DFT results

YSn2S3Cl (space group Cm) was studied in r2SCAN+rVV10, where its magnetic moment per atom equals 0.00 μB/atom. Within r2SCAN+rVV10, the (120) surface of C5H4 (space group P1) is found to have a surface energy γ of 0.13 J/m2. Within r²SCAN, Mg2ZrCr (space group P21/m) is found to have a mass density of 3.78 g/cm3, an E_compound − E_competing phases of 121 meV/atom, a cohesive energy of 3.04 eV atom⁻¹ and a total DOS at the Fermi energy of 0.57 per eV per atom. Within r²SCAN, Fe2GeAs3 (space group P21) (remark: the magnetic order is undecided) is found to have a magnetic moment per atom of 0.17 μB/atom.